PBEsol run on Nb3ZrO8 [I-42m], -0.75% biaxial strain in the (110) plane (remark: doubtful) finished: density of states within about 0.4 eV of the Fermi energy = 0.732 states/eV per atom
r2SCAN run on AlBAs2 [Cm], +1.5% biaxial strain in the (001) plane finished: density of states within about 0.4 eV of the Fermi energy = 0.138 states/eV per atom
PBE run on NbVO4 [I-4m2], FM spin arrangement finished: density of states within about 0.4 eV of the Fermi energy = 0.506 states/eV per atom, spin polarization P close to the Fermi level = 88.00 %, maximum local spin moment = 1.380 Bohr magnetons
r²SCAN+D3(BJ) run on Al3B5N8 [P3m1] finished: density of states within about 0.4 eV of the Fermi energy = 0.155 states/eV per atom
r2SCAN run on Ti4Zr3N7 [C2/m] finished: density of states within about 0.4 eV of the Fermi energy = 0.405 states/eV per atom
LDA run on FeCo3S8 [R-3], +2% biaxial strain in the (0001) plane finished: density of states within about 0.4 eV of the Fermi energy = 0.535 states/eV per atom, spin polarization P close to the Fermi level = 33.47 %, maximum local spin moment = 0.757 Bohr magnetons
PBE run on HfZr5N6 [P-6m2], +1.2% biaxial strain in the (11-20) plane finished: density of states within about 0.4 eV of the Fermi energy = 0.289 states/eV per atom, ΔE vs. the undeformed cell = 5.518 meV atom⁻¹, average of the two in-plane principal stresses (tension taken as positive) = 6.279 GPa
LDA run on Co7V4Ge6 [Im-3m] finished: density of states within about 0.4 eV of the Fermi energy = 1.074 states/eV per atom, spin polarization P close to the Fermi level = 34.45 %, maximum local spin moment = 0.732 Bohr magnetons
LAK run on MoNb5C3As3 [P3m1] finished: density of states within about 0.4 eV of the Fermi energy = 0.509 states/eV per atom
rev-vdW-DF2 run on Sn3NbSe8 [P-6m2] finished: density of states within about 0.4 eV of the Fermi energy = 0.502 states/eV per atom
PBE run on MoRu4NbC6 [P-6m2], uniaxial strain ∥ [0001]: +3% finished: density of states within about 0.4 eV of the Fermi energy = 0.537 states/eV per atom
LDA run on Pd3PtTi4Si8 [Pm], +1.2% shear, axes [010] and [001] finished: density of states within about 0.4 eV of the Fermi energy = 0.488 states/eV per atom
PBE run on In3B3P5As [P3m1], uniaxial strain ∥ [0001]: +1% finished: density of states within about 0.4 eV of the Fermi energy = 0.128 states/eV per atom, ΔE vs. the undeformed cell = 1.239 meV atom⁻¹, tension-positive uniaxial stress = 2.085 GPa
PBE run on Al4VNbSc2Sb4 [C222], (010) biaxial strain, ε = +1.6% finished: density of states within about 0.4 eV of the Fermi energy = 0.546 states/eV per atom
PBE+D3(BJ) run on GaTlMg10 [C2] finished: density of states within about 0.4 eV of the Fermi energy = 0.343 states/eV per atom
PBEsol run on Ni2Co3Si10 [Immm], (001) biaxial strain, ε = -1.5% finished: density of states within about 0.4 eV of the Fermi energy = 0.206 states/eV per atom, average of the two in-plane principal stresses (tension taken as positive) = -5.666 GPa
LAK run on Al2Sc5P7 [C2/m], (010) biaxial strain, ε = +1% finished: density of states within about 0.4 eV of the Fermi energy = 0.083 states/eV per atom
PBEsol run on Cu5In3O4 [Pm] finished: density of states within about 0.4 eV of the Fermi energy = 0.122 states/eV per atom
LAK run on AuAg2Cu2In7 [P2] finished: density of states within about 0.4 eV of the Fermi energy = 0.346 states/eV per atom
PBE run on MoVNb2Ta2N6 [P-6] finished: density of states within about 0.4 eV of the Fermi energy = 0.365 states/eV per atom
revPBE run on Ti3NbO8 [P6_3mc] (remark: doubtful) finished: density of states within about 0.4 eV of the Fermi energy = 0.331 states/eV per atom
PBEsol run on WTaC2 [C2/m], +3% shear, axes [001] and [010] finished: density of states within about 0.4 eV of the Fermi energy = 0.387 states/eV per atom, ΔE vs. the undeformed cell = 3.468 meV atom⁻¹, σ_shear = 3.875 GPa
r2SCAN run on NiTi2 [Fd-3m] (remark: doubtful: the average over energy may be far from the value at the Fermi level itself, and can even change the other way) finished: density of states within about 0.4 eV of the Fermi energy = 1.223 states/eV per atom
PBEsol run on CrTlS2 [R-3m] (remark: not the ground state; doubtful) finished: density of states within about 0.4 eV of the Fermi energy = 0.618 states/eV per atom
LDA run on Al2B4N3P3 [Cm], (001) biaxial strain, ε∥ = -3%, ε⊥ = 0 finished: density of states within about 0.4 eV of the Fermi energy = 0.089 states/eV per atom
r2SCAN run on Fe2CuSr3O6 [P4/mmm], (001) biaxial strain, ε = +1.6% finished: density of states within about 0.4 eV of the Fermi energy = 0.183 states/eV per atom, spin polarization P close to the Fermi level = -34.76 %, maximum local spin moment = 3.207 Bohr magnetons
r2SCAN run on MoTaO4 [P2_1/c] finished: density of states within about 0.4 eV of the Fermi energy = 0.127 states/eV per atom, spin polarization P close to the Fermi level = 51.30 %, maximum local spin moment = 2.419 Bohr magnetons
r²SCAN+D3(BJ) run on Td-tungsten ditelluride, (001) biaxial strain, ε = -3.6% finished: density of states within about 0.4 eV of the Fermi energy = 0.206 states/eV per atom, ΔE vs. the undeformed cell = 42.07 meV atom⁻¹, average of the two in-plane principal stresses (tension taken as positive) = -7.597 GPa
PBE run on NbTa6C7 [R-3m] finished: density of states within about 0.4 eV of the Fermi energy = 0.310 states/eV per atom
LDA run on TaNb3V2N6 [P3m1], +1.5% biaxial strain in the (0001) plane, other dimensions held finished: density of states within about 0.4 eV of the Fermi energy = 0.202 states/eV per atom
LDA run on MgMn4O8 [R-3m] finished: density of states within about 0.4 eV of the Fermi energy = 0.391 states/eV per atom, spin polarization P close to the Fermi level = -94.30 %, maximum local spin moment = 2.267 Bohr magnetons
r²SCAN+rVV10 run on W2NbCrN4 [P3m1] finished: density of states within about 0.4 eV of the Fermi energy = 0.461 states/eV per atom